Calculations on MnIO$_2$ (R$\bar{3}$m) with r2SCAN+U yield an unscreened free-electron (Drude) plasma energy of 3.65 eV, a minimum principal-axis bare plasma energy ħω_p,min of 0.51 eV, a lowest plasmon energy ħω_pl of 2.67 eV, a width of the transparency window above the plasmon of 0.00 eV, a plasmonic figure of merit −ε′/ε″ at 633 nm of 0.93 and an absorptance averaged over the solar spectrum in the opaque limit of 48 %.
Calculations on Mg$_8$IrZn$_2$ (Imm2) with r2SCAN yield an unscreened free-electron (Drude) plasma energy of 5.45 eV, a minimum principal-axis bare plasma energy ħω_p,min of 4.65 eV, a lowest plasmon energy ħω_pl of 12.22 eV, a plasmonic figure of merit −ε′/ε″ at 633 nm of 0.87, an absorptance averaged over the solar spectrum in the opaque limit of 25 % and a visible light transmittance of a 10 nm film of 22 %.
With r2SCAN, we obtain for CuAs (P63/mmc) an unscreened free-electron (Drude) plasma energy of 7.64 eV, a minimum principal-axis bare plasma energy ħω_p,min of 7.41 eV, a lowest plasmon energy ħω_pl of 17.69 eV, a plasmonic figure of merit −ε′/ε″ at 633 nm of 1.4, an absorptance averaged over the solar spectrum in the opaque limit of 18 % and a visible light transmittance of a 10 nm film of 22 %.
Calculations on IrZn$_4$ (Im$\bar{3}$m) with r2SCAN yield an unscreened free-electron (Drude) plasma energy of 4.34 eV, a lowest plasmon energy ħω_pl of 13.46 eV, an absorptance averaged over the solar spectrum in the opaque limit of 53 %, a visible light transmittance of a 10 nm film of 38 % and an average interband dielectric loss factor ε″ over the 800–2500 nm band of 14.
Calculations on ScZrIrAg (F$\bar{4}$3m) with r2SCAN yield an unscreened free-electron (Drude) plasma energy of 3.88 eV, a lowest plasmon energy ħω_pl of 12.86 eV, a plasmonic figure of merit −ε′/ε″ at 633 nm of 0.04, an absorptance averaged over the solar spectrum in the opaque limit of 45 %, a visible light transmittance of a 10 nm film of 40 % and an average interband dielectric loss factor ε″ over the 800–2500 nm band of 35.
Calculations on LuNi2B2C (I4/mmm) with r2SCAN yield an unscreened free-electron (Drude) plasma energy of 4.76 eV, a minimum principal-axis bare plasma energy ħω_p,min of 4.63 eV, a lowest plasmon energy ħω_pl of 20.17 eV, an absorptance averaged over the solar spectrum in the opaque limit of 45 %, a visible light transmittance of a 10 nm film of 27 % and a spectral width of the hyperbolic regime of 0.00 eV. When it is measured, the plasma energy is 4 eV (single crystal).
Calculations on Ru$_6$Ga$_5$Sb (Immm) with r2SCAN yield an unscreened free-electron (Drude) plasma energy of 6.19 eV, a minimum principal-axis bare plasma energy ħω_p,min of 5.94 eV, a lowest plasmon energy ħω_pl of 1.67 eV, a width of the transparency window above the plasmon of 0.00 eV, an absorptance averaged over the solar spectrum in the opaque limit of 41 % and a visible light transmittance of a 10 nm film of 33 %.
With r2SCAN, we obtain for TaNb$_2$O$_6$ (P4$_2$/mnm) an unscreened free-electron (Drude) plasma energy of 2.19 eV, a minimum principal-axis bare plasma energy ħω_p,min of 1.04 eV, a lowest plasmon energy ħω_pl of 1.25 eV, a width of the transparency window above the plasmon of 0.36 eV, an absorptance averaged over the solar spectrum in the opaque limit of 68 % and a visible light transmittance of a 10 nm film of 67 %.
Calculations on EuRh$_3$B$_2$ (P6/mmm) with r2SCAN yield an unscreened free-electron (Drude) plasma energy of 3.30 eV, a minimum principal-axis bare plasma energy ħω_p,min of 2.81 eV, a lowest plasmon energy ħω_pl of 12.95 eV, a plasmonic figure of merit −ε′/ε″ at 633 nm of 0.02, an absorptance averaged over the solar spectrum in the opaque limit of 47 % and a visible light transmittance of a 10 nm film of 27 %.
With r2SCAN, we obtain for CaYNi$_2$As$_2$ (P$\bar{3}$m1) an unscreened free-electron (Drude) plasma energy of 3.54 eV, a minimum principal-axis bare plasma energy ħω_p,min of 0.59 eV, a lowest plasmon energy ħω_pl of 15.21 eV, an absorptance averaged over the solar spectrum in the opaque limit of 51 %, a visible light transmittance of a 10 nm film of 39 % and a spectral width of the hyperbolic regime of 0.15 eV.
Calculations on YZrAg$_6$ (Pmm2) with r2SCAN yield an unscreened free-electron (Drude) plasma energy of 3.72 eV, a minimum principal-axis bare plasma energy ħω_p,min of 3.11 eV, a lowest plasmon energy ħω_pl of 10.27 eV, a plasmonic figure of merit −ε′/ε″ at 633 nm of 0.09, an absorptance averaged over the solar spectrum in the opaque limit of 42 % and a visible light transmittance of a 10 nm film of 33 %.
With r2SCAN, we obtain for ScNi$_5$B$_2$ (Immm) an unscreened free-electron (Drude) plasma energy of 4.35 eV, a minimum principal-axis bare plasma energy ħω_p,min of 3.22 eV, a lowest plasmon energy ħω_pl of 18.98 eV, a plasmonic figure of merit −ε′/ε″ at 633 nm of 0.40, an absorptance averaged over the solar spectrum in the opaque limit of 35 % and a visible light transmittance of a 10 nm film of 21 %.